First-principles data

According to B3LYP-D4/C-PCM, the aqueous oxidation of the Si-Ge bond of SiH2(GeH3)-GeH3 (a cluster model of SiGe) by HO2⁻ (4 further explicit waters, etchant at 1 mol/L, multistep oxidation) (remark: this method missed its lab check; ωB97M-V's barriers for Ge and SiGe are far above those from measured etch rates) has an increase in Gibbs energy at 25 °C across the pair of points setting the barrier in ωB97M-V of 55.4 kJ mol⁻¹.

At the HSE06 on r2SCAN geometries level, a Ga atom (bonded to 4 O; 1.73 Å from the defect) at an O vacancy (charge +2; the missing O was bonded to 2 Ga and 1 Zn; nearest metals Ga at 1.7 Å, Ga at 2.0 Å, Zn at 2.3 Å, Ga at 2.6 Å and Ga at 2.7 Å) in a-Ga-Zn-O (cation ratio Ga:Zn = 1:1) (remark: such values missed their lab check; a learned potential made the glass) shows a gallium-71 quadrupolar coupling C_Q of 17.2 MHz.

At the RPBE ΔSCF on r2SCAN+rVV10 geometries level, an N atom (bonded to 2 C and Hf, and to Pt of the surface; one of 3 alike) of intact adsorbed HfCp(NMe2)3 on bare Pt(111) surface (coverage 0.94 per nm²) (remark: its lab check passed, but had no case like this) shows a N 1s binding energy (referenced to the Fermi level, calibrated to one measured line) of 398.79 eV.

According to HSE06, O_i near the a-HfO2/a-InGa3Zn2O8 interface (0.3 Å into the amorphous InGa3Zn2O8 from interface 1, bonded to 1 O + 2 Zn at charge +1, bonded to 2 Hf + 2 Zn at charge -2, Fermi level at the VBM of amorphous InGa3Zn2O8, against O2 molecules) (remark: one site in one model; not checked against measurements) has a formation energy (q = 0) of 0.75 eV.

According to HSE06-D3(BJ)//r2SCAN+rVV10, the reaction O-Ti(OtBu)3* + H2O → O-Ti(OH)(OtBu)2* + tBuOH (co-reactant's ligand exchange; following O-H* + Ti(OtBu)4 → O-Ti(OtBu)3* + tBuOH; the grafted Ti is bonded to one O of the surface) on α-cristobalite SiO2(101) surface with 4.9 single silanol groups/nm² (1.63 nm² cell) (remark: not checked against measurements) has an E_ads before reaction (negative = bound) of -0.75 eV, a reaction energy with reactants and products at infinite separation of 0.27 eV, an E(separated products) − E(separated reactants) at the best site found of 0.22 eV, a relative energy of the adsorbed product state before desorption (separated reactants = 0) of -0.26 eV and an energy change on desorption of the product molecule (adsorbed → gas) of 0.53 eV.

At the r2SCAN level, zinc-site bismuth in magnesium zinc selenide (MgZn7Se8) in F-43m, No. 216 (an ordered alloy, on the 4b site with 4 Se neighbours at a mean 2.47 Å) shows a number of unpaired electrons in the +1 charge state of 0.0 and a number of unpaired electrons in the 0 charge state of 1.

According to PBEsol, Sc,V-codoped polar orthorhombic ZrO2 (Pca2₁) with 9.38% Sc and 9.38% V on the cation sites (stress-free, one quasi-random Zr26Sc3V3O64 cell, lowest unconstrained path found for polarization reversal in 32 formula units) (remark: not checked against measurements) has a switching barrier Eb of 9.7 meV per formula unit.

According to PBEsol + defect scattering theory, interstitial C next to a vacancy of Si in TiSi2 in Cmcm (vacancy on the 4c Si site whose nearest neighbor is Si at 2.51 Å, in a hole beside the vacant site) (remark: not checked against measurements) has an orientationally averaged specific residual resistivity (dilute limit) of 58.5 μΩ cm per at.%.

At the rev-vdW-DF2 level, an ordered monolayer of the thiol C4H10S (R-SH → RS* + ½ H2, R = butyl) on clean palladium (111) surface (4.36 molecules per nm², 2 per cell) (remark: not checked against measurements; r2SCAN+rVV10's magnetism here may be an artefact) shows a monolayer formation energy per molecule from the uncoated substrate and the vapor (negative values favorable) of -1.83 eV, an energy change per unit area on reaction of the gas with the uncoated surface (negative if energy is released) of -8.0 eV/nm² and a work function of the bare surface of 5.56 eV.

At the r2SCAN level, silicon-site aluminum paired with a carbon monovacancy in 4H-SiC in P63mc, No. 186 (4H polytype, charge -2, Cs symmetry, local vibrational mode: the 3rd highest of 3, mostly of atoms other than the defect's Al, in a phonon gap) shows a mode KE fraction on one C (2.10 Å from defect Al) of 0.45, a mode KE fraction on one C at 2.05 Å from defect Al (higher of 2 values) of 0.11, a fractional contribution of a nearby silicon atom to the kinetic energy of the mode (greater of 2 such contributions) of 0.06, a modal KE fraction (nearby Si, lower value of 2) of 0.06, a squared amplitude of the normalised mass-weighted eigenvector on a C atom 2.05 Å from the defect Al, smaller of 2 such values of 0.06 and a KE(defect Al)/KE(mode) of 0.02.

At the HSE06 level, N on O's site near the interface of SiO2 on the polar faces of GaN (6.0 Å into the amorphous SiO2 from interface 2, the N face, (000-1), of GaN against SiO2, at a site bonded to 2 Si) (remark: one site in one model; includes a wider rearrangement of the stack; not converged with the cell's size; this method missed its lab check; includes rebonding) shows a ΔQ between the relaxed geometries of charge states +2 and 0 of 15.7 amu^½ Å.

According to r2SCAN on r2SCAN+rVV10 geometries, a Hf atom (in C8H26HfN4; bonded to 4 N, and to 2 O of the surface) of reacted Hf(NMe2)4 (turned into C8H26HfN4 (with H2 from the slab, on O)) on (010)-oriented β-Ga2O3 with a hydroxylated surface (terminal OH: 5.8 × 10¹⁴ cm⁻², bridging OH: 5.8 × 10¹⁴ cm⁻²) (coverage 0.73 per nm²) (remark: other products may be lower) has a ground-state Bader charge of Hf of 2.53 e, a Hf Bader charge (core-hole state, incl. hole charge) of 2.55 e and an adsorbate Bader electron gain in the core-hole state (overstates charge transfer) of 0.26.

According to optB88-vdW//rev-vdW-DF2, the reaction Al(CH3O)I* → AlI* + CH3O* on Al-terminated D023-ZrAl3(110) (remark: this method puts whole depositions too far uphill) has a reaction energy E_rxn, non-interacting separate adsorbates of 0.33 eV.

At the ωB97M-V/SMD//B3LYP-D4 level, the third intermediate in the aqueous cleavage of the Si-N bond of Si(OSiH3)(NH2)2-NHSiH3 (a cluster model of silicon oxynitride) by H2F3⁻ (3 further explicit waters, etchant at 1 mol/L, associative path; at this point: adduct) shows a Si–N(leaving group) Wiberg bond index of 0.65, a central Si atomic charge (IAO) of 1.82 e and a leaving N atom charge (IAO) of -1.18 e.

According to r2SCAN on HSE06 geometries, gallium-site calcium paired with gallium-site magnesium in wurtzite GaN (charge -1, spin 1/2, about Cs symmetry, nucleus: Ga with 4 N at 1.90 to 1.97 Å, 3.43 Å from the atom with the most spin, mean of 2 alike) has an e²qQ/h for ⁶⁹Ga of -12.3 MHz and an integrated spin magnetization in the atom's Voronoi volume of -0.002 electrons.

According to r2SCAN+rVV10, a gain peak (mostly the umbrella of CH3 bonded to C) in the infrared difference spectrum (after less before, reacting groups only, field normal to the surface, 20 cm-1 line width) of the step O-H* + ZnEt2 → O-ZnEt* + C2H6 on a-InGaZnO4 (6.9 OH/nm²) (1.2 nm² cell) (remark: such values missed their lab check in r2SCAN+rVV10; one small patch, and a learned potential made the glass; noisy force constants; the product may have lower forms) has a harmonic vibrational frequency of 1392 cm^-1.